{"compound": "Pb3Sn5Si2", "space_group": "Cm", "method": "r²SCAN", "mean distance from the Pb site to its 4 nearest neighbours [Å]": 2.888}
{"compound": "Cs2HgPbS4", "space_group": "C2", "method": "r²SCAN", "mean distance from the Pb site to its 4 nearest neighbours [Å]": 2.524}
{"compound": "PbHgS2", "space_group": "Cm", "method": "r²SCAN", "mean distance from the Pb site to its 4 nearest neighbours [Å]": 2.867}
{"compound": "Cu2CdPbS2Se2", "space_group": "C2", "method": "r²SCAN", "mean distance from the Pb site to its 4 nearest neighbours [Å]": 2.661}